Formula & Symmetry & Functional & Remark & Result & expt. \\
\hline
In2GaTe3 & I4/mmm & MACE-MPA-0 (machine-learned potential) & - & C44 13.87 GPa; Poisson's ratio (Hill) 0.308; longitudinal acoustic velocity (polycrystalline average) 3.127 km s⁻¹; transverse acoustic velocity v$_T$ in polycrystalline form 1.648 km s⁻¹; θ$_D$ from the mean sound velocity 177.9 K & - \\
InAg$_2$MgBa & I$\bar{4}$m2 & PET-MAD-S 1.6 (machine-learned potential) & - & C44 19.88 GPa; Poisson's ratio (Hill) 0.370; longitudinal acoustic velocity (polycrystalline average) 3.228 km s⁻¹; transverse acoustic velocity v$_T$ in polycrystalline form 1.468 km s⁻¹; θ$_D$ from the mean sound velocity 165.5 K & - \\
CrSc$_3$S$_6$ & R$\bar{3}$ & MACE-MPA-0 (machine-learned potential) & - & C44 44.68 GPa; Poisson's ratio (Hill) 0.222 & - \\
MgHgZn2Se4 & I-4 & PBEsol & - & C44 28.60 GPa; ω$_{max}$(Γ) of the simulation cell 277.9 cm^-1; Poisson's ratio (Hill) 0.340; longitudinal acoustic velocity (polycrystalline average) 3.850 km s⁻¹; transverse acoustic velocity v$_T$ in polycrystalline form 1.898 km s⁻¹; θ$_D$ from the mean sound velocity 217.7 K & - \\
chalcopyrite AgAlS2 & I-42d & r²SCAN & - & C44 24.04 GPa; longitudinal acoustic velocity (polycrystalline average) 5.019 km s⁻¹ & - \\
Al$_4$GaFe$_5$ & P4/mmm & MACE-MPA-0 (machine-learned potential) & - & C44 132.9 GPa; Poisson's ratio (Hill) 0.250; longitudinal acoustic velocity (polycrystalline average) 6.092 km s⁻¹; transverse acoustic velocity v$_T$ in polycrystalline form 3.517 km s⁻¹; θ$_D$ from the mean sound velocity 509.9 K & - \\
GaLaIn & P$\bar{6}$2m & PET-OMAD-S (machine-learned potential) & - & C44 33.73 GPa; ω$_{max}$(Γ) of the simulation cell 164.8 cm^-1; Poisson's ratio (Hill) 0.320; longitudinal acoustic velocity (polycrystalline average) 3.590 km s⁻¹; transverse acoustic velocity v$_T$ in polycrystalline form 1.845 km s⁻¹; θ$_D$ from the mean sound velocity 211.5 K & - \\
Al$_4$Ni$_3$Ti & I4/mmm & SevenNet-0 (machine-learned potential) & - & C44 59.31 GPa; Poisson's ratio (Hill) 0.374; longitudinal acoustic velocity (polycrystalline average) 6.329 km s⁻¹; transverse acoustic velocity v$_T$ in polycrystalline form 2.842 km s⁻¹; θ$_D$ from the mean sound velocity 404.3 K & - \\
WTa$_2$O$_6$ & P4$_2$/mnm & PET-OMat-S (machine-learned potential) & doubtful: it relaxed to a cell whose proportions differ from the given one's by over 8% & C44 69.80 GPa; Poisson's ratio (Hill) 0.361 & - \\
Ti3Au4Al & I4/mmm & PET-OMat-S (machine-learned potential) & - & C44 66.50 GPa; Poisson's ratio (Hill) 0.398; longitudinal acoustic velocity (polycrystalline average) 3.820 km s⁻¹; transverse acoustic velocity v$_T$ in polycrystalline form 1.570 km s⁻¹; θ$_D$ from the mean sound velocity 205.3 K & - \\
Rb$_4$SSe & P4/mmm & PET-OMat-S+D3(BJ) (machine-learned potential) & - & C44 5.80 GPa; Poisson's ratio (Hill) 0.317; longitudinal acoustic velocity (polycrystalline average) 2.840 km s⁻¹; transverse acoustic velocity v$_T$ in polycrystalline form 1.470 km s⁻¹; θ$_D$ from the mean sound velocity 142.9 K & - \\
Ni$_6$ZrSi$_4$ & P$\bar{6}$m2 & PBEsol & - & C44 102.1 GPa; Poisson's ratio (Hill) 0.315 & - \\
FeCd$_4$OTe$_4$ & I$\bar{4}$ & SevenNet-l3i5 (machine-learned potential) & - & C44 15.12 GPa; ω$_{max}$(Γ) of the simulation cell 319.3 cm^-1; Poisson's ratio (Hill) 0.367; longitudinal acoustic velocity (polycrystalline average) 2.918 km s⁻¹; transverse acoustic velocity v$_T$ in polycrystalline form 1.339 km s⁻¹; θ$_D$ from the mean sound velocity 144.5 K & - \\
Pd4Si & P4/nbm & PET-OMAD-S (machine-learned potential) & - & C44 33.09 GPa; Poisson's ratio (Hill) 0.380; longitudinal acoustic velocity (polycrystalline average) 4.885 km s⁻¹; transverse acoustic velocity v$_T$ in polycrystalline form 2.151 km s⁻¹; θ$_D$ from the mean sound velocity 295.3 K & Pd4Si (amorphous): Poisson's ratio 0.416 (293 K) \\
CuYP & P$\bar{6}$m2 & PET-OMat-S (machine-learned potential) & - & C44 72.32 GPa; Poisson's ratio (Hill) 0.207; longitudinal acoustic velocity (polycrystalline average) 5.977 km s⁻¹; transverse acoustic velocity v$_T$ in polycrystalline form 3.632 km s⁻¹; θ$_D$ from the mean sound velocity 458.9 K & - \\
W$_3$Te$_4$ & R$\bar{3}$ & PBEsol & - & C44 33.74 GPa; Poisson's ratio (Hill) 0.311; longitudinal acoustic velocity (polycrystalline average) 2.619 km s⁻¹; transverse acoustic velocity v$_T$ in polycrystalline form 1.372 km s⁻¹; θ$_D$ from the mean sound velocity 156.4 K & - \\